| Formula | System | Method | Remark | O 1s binding energy shift without final-state effects, relative to the O average in the defect-free film [eV] | O 1s binding energy shift without final-state effects, relative to the same atom in the absence of the defect [eV] |
|---|---|---|---|---|---|
| low-density non-crystalline InGaZnO4 (mass density 5.53 g/cm³) | O atom (bonded to 2 In and 1 Zn; 3.47 Å from the defect) at an O vacancy (charge 0; the missing O was bonded to 3 In and 1 Ga; nearest metals In at 1.5 Å, Ga at 1.8 Å, In at 2.6 Å, In at 2.7 Å and Ga at 3.2 Å) | DFT-r2SCAN | not checked against measurements; a learned potential made the glass; includes a lasting rearrangement of the glass; with the core hole its sign may differ | -0.27 | 0.10 |